First-principles data

Within r²SCAN+rVV10, a neutral Te vacancy (VTe) in InLa$_{2}$Te [Cmcm] is found to have a total magnetic moment change ΔM upon vacancy formation of 0.00 μ_B.

Within HSE06+D3, a neutral Se vacancy in Bi4GeSe7 [P-3m1] is found to have a total magnetic moment change ΔM upon vacancy formation of 0.00 μ_B.

Within r²SCAN+rVV10, a neutral Ga vacancy (VGa) in Cd$_{4}$Ga$_{2}$HgSe$_{8}$ [P2] is found to have a total magnetic moment change ΔM upon vacancy formation of 1 μ_B.

A neutral O vacancy (VO) in HfLi$_{2}$O$_{6}$W [Pc] was studied in r²SCAN, where its total magnetic moment change ΔM upon vacancy formation equals 0.00 μ_B.

Within r²SCAN+rVV10, a neutral As vacancy in ScAsS [Pnma] is found to have a total magnetic moment change ΔM upon vacancy formation of 0.00 μ_B.

A neutral Ca vacancy (VCa) in CaIn$_{2}$Pt [Cmcm] was studied in r²SCAN, where its total magnetic moment change ΔM upon vacancy formation equals 0.00 μ_B.

Within r²SCAN, a neutral Zn vacancy (VZn) in Cu$_{2}$In$_{2}$S$_{5}$Zn [C222$_{1}$] is found to have a total magnetic moment change ΔM upon vacancy formation of 0.00 μ_B.

A neutral O vacancy (VO) in CaCu$_{3}$MnO$_{12}$Ru$_{3}$ [R$\bar{3}$] was studied in r²SCAN, where its total magnetic moment change ΔM upon vacancy formation equals 1.99 μ_B.

A neutral O vacancy (VO) in InO$_{8}$P$_{2}$Sc [C2/m] was studied in HSE06, where its total magnetic moment change ΔM upon vacancy formation equals 0.00 μ_B.

Within r²SCAN, a neutral Ir vacancy (VIr) in Ir$_{3}$Rh$_{5}$ [P4/mmm] is found to have a total magnetic moment change ΔM upon vacancy formation of 0.00 μ_B.

Within r²SCAN, a neutral Ba vacancy in BaPtAl6 [P4/mmm] is found to have a total magnetic moment change ΔM upon vacancy formation of 0.00 μ_B.

Within r²SCAN+rVV10, a neutral Cd vacancy (VCd) in beta-CdIn$_{2}$Se$_{4}$ [I$\bar{4}$] is found to have a total magnetic moment change ΔM upon vacancy formation of 0.00 μ_B.